{"formula": "rhombohedral Al₅CuNi₂", "sg": "R3m", "xc": "HSE", "remark": "doubtful: it includes the strain energy of another functional's geometry", "E_form [eV atom⁻¹]": -0.2}
{"formula": "hexagonal Mg₆Ba₂Si₃", "sg": "P-62m", "xc": "HSE", "remark": "doubtful: it includes the strain energy of another functional's geometry", "E_form [eV atom⁻¹]": -0.3}
{"formula": "orthorhombic HfAgScSe₄", "sg": "Imma", "xc": "BLYP", "E_form [eV atom⁻¹]": -1.3}
{"formula": "monoclinic AlAg₄Cu₄", "sg": "Cm", "xc": "GGA-PBEsol", "E_form [eV atom⁻¹]": 0.0}
{"formula": "Nb3WMo2", "sg": "Cm", "xc": "PET-OMat-S (machine-learned potential)", "E_form [eV atom⁻¹]": -0.1}
{"formula": "MnNiSe3", "sg": "R-3", "xc": "GGA-PBEsol", "E_form [eV atom⁻¹]": -0.4}
{"formula": "hexagonal Sn₃BaO₄", "sg": "P-62c", "xc": "DFT-LDA", "remark": "doubtful: it includes the strain energy of another functional's geometry", "E_form [eV atom⁻¹]": -2.0}
{"formula": "orthorhombic TiBr₂Cl", "sg": "Ama2", "xc": "PET-OMat-S (machine-learned potential)", "remark": "doubtful: it includes the strain energy of another functional's geometry", "E_form [eV atom⁻¹]": -1.5}
{"formula": "orthorhombic HgAgCuSiSe₂Te₂", "sg": "Aem2", "xc": "MACE-MPA-0+D3(BJ) (machine-learned potential)", "E_form [eV atom⁻¹]": -0.1}
{"formula": "NaAlI4", "sg": "I-4", "xc": "GGA-PBEsol", "E_form [eV atom⁻¹]": -1.1}
{"formula": "PdCuZnAl", "sg": "P4mm", "xc": "r²SCAN", "E_form [eV atom⁻¹]": -0.5}
{"formula": "tetragonal RbCsH₂Cl₄", "sg": "I422", "xc": "HSE", "E_form [eV atom⁻¹]": -1.3}
{"formula": "orthorhombic BiInO₄", "sg": "Cmmm", "xc": "MACE-MPA-0 (machine-learned potential)", "E_form [eV atom⁻¹]": -1.3}
{"formula": "monoclinic AuScBaTe₃", "sg": "P2₁/m", "xc": "GGA-PBEsol", "E_form [eV atom⁻¹]": -1.1}
{"formula": "orthorhombic SnGaCo", "sg": "Ima2", "xc": "AM05", "remark": "doubtful: it includes the strain energy of another functional's geometry", "E_form [eV atom⁻¹]": -0.2}
{"formula": "K3AgAu2As2", "sg": "C2/m", "xc": "LAK", "E_form [eV atom⁻¹]": -0.6}
{"formula": "tetragonal AuCuIr₆Y₈", "sg": "I4/mmm", "xc": "BEEF-vdW", "E_form [eV atom⁻¹]": -0.8}
{"formula": "Pt5Ni4", "sg": "C2/m", "xc": "mBEEF", "remark": "doubtful: it includes the strain energy of another functional's geometry", "E_form [eV atom⁻¹]": -0.1}
{"formula": "monoclinic Nb₂PdSe₂S₄", "sg": "C2/m", "xc": "PET-MAD-S 1.6 (machine-learned potential)", "remark": "doubtful: it includes the strain energy of another functional's geometry", "E_form [eV atom⁻¹]": -0.9}
{"formula": "PtGaS", "sg": "P21", "xc": "DFT-LDA", "remark": "doubtful: it includes the strain energy of another functional's geometry", "E_form [eV atom⁻¹]": -0.6}
{"formula": "Eu2CuAu3Ge4", "sg": "C222", "xc": "SevenNet-l3i5 (machine-learned potential)", "E_form [eV atom⁻¹]": -0.5}
{"formula": "hexagonal Ni₃MnMg₂", "sg": "P6₃/mmc", "xc": "PET-OMat-S (machine-learned potential)", "E_form [eV atom⁻¹]": -0.2}
{"formula": "Sc8Te3S5Se2", "sg": "P1", "xc": "GGA-PBEsol", "E_form [eV atom⁻¹]": -1.7}
{"formula": "monoclinic CuAuSeS₃", "sg": "P2₁/m", "xc": "r²SCAN", "E_form [eV atom⁻¹]": -0.1}